Calculated properties

compound	system	functional	remark	result
β-Si3N4(0001) with 6.0 NH2 and 6.0 NH per nm²	reaction N-SiH2I* + H → N-SiH2* + HI (ligand's removal by a hydrogen atom; following N-H* + SiH2I2 → N-SiH2I* + HI; the grafted Si is bonded to one NH of the surface), 1.50 nm² cell	r2SCAN+rVV10	not checked against measurements	reaction energy from separated reactants to separated products 0.27 eV; net energy change for adsorption plus surface reaction, starting from separated reactants and excluding product desorption 0.00 eV; desorption energy of the gas-phase product 0.27 eV
bare Mo(110) slab	reaction Ta(NtBu)(NMe2)3 → Ta(NtBu)(NMe2)2* + NMe2* (Ta(NtBu)(NMe2)3 = (tert-butylimido)tris(dimethylamido)tantalum), A = 1.12 nm² per cell	optB88-vdW//r2SCAN+rVV10	not checked against measurements	adsorbed-product state energy with respect to the isolated reactants -4.04 eV
methyl-terminated OSG (SiCOH) with Me/Si ≈ 0.33 (Si₃₀C₁₀O₅₅H₃₀ cell)	reaction Si-O + NH3 → Si-NH2 + H-O of one molecule with one Si-O bond, breaking one 1.62 Å bond, chosen for its low saddle-point energy, between an attacked Si with 4 O ligands and a leaving O linking 2 Si at an angle of 122°	rev-vdW-DF2 on r2SCAN+rVV10 geometries	the same calculation in r2SCAN+rVV10 missed its lab check on reaction energies; the glass is a bond-switching model	E(product) − E(empty glass) − E(free molecule) 0.22 eV
AlH₂(Me-amd)* → AlH₂* + Me-amd* on CoAl(110) (Al/Co termination)	Me-amd: N,N'-dimethylacetamidinate	RPBE//rev-vdW-DF2	this method puts whole depositions too far uphill	reaction energy relative to isolated adsorbed species, without coadsorbate interactions 1.37 eV
bare W(110) slab	reaction HfCp2Me2 → Hf(C5H5)2Me* + Me* (HfCp2Me2 = bis(cyclopentadienyl)dimethylhafnium) at a full inhibitor layer of acetylacetone (enol) (bound by Hacac → C5H7O2* + ½ H2; 2.7 per nm²), less one molecule per cell,, A = 1.48 nm² per cell	r2SCAN+rVV10	not checked against measurements	adsorbed-product state energy with respect to the isolated reactants -0.90 eV
glassy HfO₂	reaction Hf-O + H2O → Hf-OH + H-O of one molecule with one Hf-O bond, arithmetic mean across 3 typical bonds	PBE0-D3(BJ) on r2SCAN+rVV10 geometries	the same calculation in r2SCAN+rVV10 missed its lab check on reaction energies; a learned potential made the glass; the search is unsure in glasses with a metal; many such bonds gave no path; at some sites the attacked bond doesn't fully break; the search may have missed a lower form; at some sites it includes a lasting rearrangement of the glass	E(product) − E(empty glass) − E(free molecule) 0.64 eV
the reaction chain-C6* → 2 CCC* on Al-terminated γ-TiAl(110)	chain-C6: a chain of bare carbon atoms	rev-vdW-DF2	not checked against measurements	reaction energy relative to isolated adsorbed species, without coadsorbate interactions -0.53 eV
stepped Si(001)-(2×1) with rebonded SB steps, Cl-terminated except at the reaction site	reaction Br* + H* → HBr(g) (recombinative desorption) at two neighbouring rebonded atoms at a step's foot (Si-Br and Si-H), A = 4.73 nm² per surface cell	RPBE//r2SCAN+rVV10	not checked against measurements	overall reaction energy, products separated 2.73 eV; reaction energy ΔE before by-product desorption, products adsorbed 2.62 eV; desorption energy of the gaseous product 0.11 eV
bare Ru(0001) slab	reaction MoO2Cl2 → MoO2Cl2* (between the inhibitors) at a full inhibitor layer of (dimethylamino)trimethylsilane (bound by SiMe3(NMe2) → SiC5H14N* + ½ H2; 1.9 per nm²), A = 1.57 nm² per cell	optB88-vdW//r2SCAN+rVV10	not checked against measurements; the inhibitors move aside, over an unknown barrier	adsorbed-product state energy with respect to the isolated reactants -2.23 eV
elementary step CH₃C(CH)NCHCHNC(CH₃)CH₃* → CH₃C(CH)NCHCHNC(CH₂)CH₃* + H* at the Al/Ni-terminated (110) surface of NiAl	-	optB88-vdW//rev-vdW-DF2	not checked against measurements	reaction energy relative to isolated adsorbed species, without coadsorbate interactions 0.17 eV
amorphous SiO₂ with 4.1 OH per 100 Å² of surface	reaction O-[C3H9Si]* + HfCp2Me2 → O-Hf(C5H5)2Me* + [C3H9Si]Me (HfCp2Me2 = bis(cyclopentadienyl)dimethylhafnium) at a full inhibitor layer of (dimethylamino)trimethylsilane (bound by SiMe3(NMe2) + H* → SiC3H9* + C2H7N; 2.8 per nm²), A = 1.45 nm² per cell	ωB97M-V//r2SCAN+rVV10	not checked against measurements; one patch of a glass that a learned potential made; the slab has a lower form	adsorbed-product state energy with respect to the isolated reactants -0.51 eV; reaction energy from the separated reactants to the separated products -0.80 eV
dissociation of adsorbed Mo(NH₂)F₃ into adsorbed Mo(NH)F₃ and H on Mo/N-terminated β-Mo₂N(001)	-	RPBE//rev-vdW-DF2	this method puts whole depositions too far uphill	reaction energy relative to isolated adsorbed species, without coadsorbate interactions -0.05 eV
hydroxyl-terminated α-Al₂O₃(0001), 15.3 bridging OH per nm²	reaction O-H* + CoCp2 → O-Co(C5H5)* + CpH (first ligand exchange), A = 1.37 nm² per surface cell	rev-vdW-DF2//r2SCAN+rVV10	not checked against measurements; its electronic state is in doubt	reaction energy from separated reactants to separated products 1.13 eV; E(separated products, best site found) − E(separated reactants) 1.07 eV
SiHCl(ads) → SiH(ads) + Cl(ads) on Si-terminated CoSi₂(111)	-	rev-vdW-DF2	not checked against measurements	reaction energy relative to isolated adsorbed species, without coadsorbate interactions 0.06 eV
MoO₂Br₂(ads) → MoOBr₂(ads) + O(ads) on hexagonal MoSi₂(101̄1) (Si termination)	-	optB88-vdW//rev-vdW-DF2	this method puts whole depositions too far uphill	reaction energy relative to isolated adsorbed species, without coadsorbate interactions -0.56 eV
TaBr₅(ads) → TaBr₄(ads) + Br(ads) on Si-terminated TaSi₂(101̄2)	-	rev-vdW-DF2	this method puts whole depositions too far uphill	reaction energy relative to isolated adsorbed species, without coadsorbate interactions -0.83 eV
the reaction Pt(PF3)2* → Pt(PF3)* + PF3* on Si-terminated PtSi(011) (axes b < a < c)	-	RPBE//rev-vdW-DF2	this method puts whole depositions too far uphill	reaction energy relative to isolated adsorbed species, without coadsorbate interactions 0.62 eV
β2(2×4) reconstruction of otherwise bare GaAs(001)	reaction PH2* → PH* + H* (decomposition of an adsorbed fragment; the group's H moves to a surface As atom that is three or more bonds from its site, and its P atom bonds to a surface Ga atom that is two bonds from its site) at a threefold atom at the trench's edge and the dimer atom that it bears (Ga-PH2 and As-H), A = 2.55 nm² per surface cell	HSE06-D3(BJ)//r2SCAN+rVV10	not checked against measurements	net energy change on reaction, ΔE 0.79 eV
Si0.5Ge0.5(100)-(2×1), with one F on each dimer atom	etch step (*Ge)2(*SiF)GeF → the surface without it + GeF2(g) (GeF2 leaving, with its neighbour's F), 1.22 nm² cell	HSE06-D3(BJ)//r2SCAN+rVV10	r2SCAN+rVV10 missed its lab check on desorption; for the first to leave a perfect terrace; one random arrangement of the alloy	ΔE_rxn including desorption of the products 4.62 eV; product desorption energy 0.83 eV
amorphous Ta₂O₅ with 4.7 OH per 100 Å² of surface	reaction Ru(tmm)(CO)3 → Ru(tmm)(CO)2* + CO (Ru(tmm)(CO)3 = tricarbonyl(trimethylenemethane)ruthenium) at a full inhibitor layer of butanethiol (bound by BuSH + OH* → C4H9S* + H2O; 3.1 per nm²), A = 1.27 nm² per cell	optB88-vdW//r2SCAN+rVV10	not checked against measurements; one patch of a glass that a learned potential made; the slab has a lower form	adsorbed-product state energy with respect to the isolated reactants 0.81 eV; reaction energy from the separated reactants to the separated products 0.83 eV
reaction W(CH₃)₆* + H* → W(CH₃)₅* + CH₄* on Si-terminated tetragonal WSi₂(112)	-	r2SCAN+rVV10//rev-vdW-DF2	this method puts whole depositions too far uphill	reaction energy relative to isolated adsorbed species, without coadsorbate interactions -1.18 eV
TiN (100), bare	reaction [C4H9S]* + W(CO)6 → [C4H9S]W(CO)5* + CO at a full inhibitor layer of butanethiol (bound by BuSH → C4H9S* + ½ H2; 5.6 per nm²), less one molecule per cell,, A = 1.78 nm² per cell	r2SCAN+rVV10	not checked against measurements; other bonds change too; the reference layer relaxed to a lower form; the separated products may be too high	reaction energy from the separated reactants to the separated products 1.73 eV
bare Cu(111) slab	reaction [C5H9O2]* + Hf(NMe2)4 → NMe2* + [C5H9O2]Hf(NMe2)3* (Hf(NMe2)4 = tetrakis(dimethylamido)hafnium) at a full inhibitor layer of pivalic acid (bound by tBuCOOH → C5H9O2* + ½ H2; 3.4 per nm²), A = 1.48 nm² per cell	r2SCAN+rVV10	not checked against measurements	adsorbed-product state energy with respect to the isolated reactants -0.29 eV
amorphous TiO2 with 4.1 OH per nm²	reaction O-H* + MoO2Cl2 → O-MoO2Cl* + HCl at a full inhibitor layer of 3-hexyne (bound by hexyne + H* → C6H11*; 2.7 per nm²), 1.46 nm² cell	rev-vdW-DF2//r2SCAN+rVV10	not checked against measurements; one patch of a glass that a learned potential made; the separated products may be too high	reaction energy from the separated reactants to the separated products 0.10 eV